formula, system, functional, remark, effective coordination number (ECN) of Ca, mean interatomic distance from Ca to its bonded neighbors [angstrom], effective coordination number (ECN) of O, mean interatomic distance from O to its bonded neighbors [angstrom]
tetragonal (P42/nmc) Hf0.5Zr0.5O2 with Ca on 3.12% of the cation sites and Ta on 6.25% of the cation sites, "stress-free, one quasi-random Zr15Hf14Ta2CaO64 cell", r2SCAN+rVV10, "the tetragonal cell is distorted, and is tetragonal only on average", 7.9, 2.361, 3.3, 2.138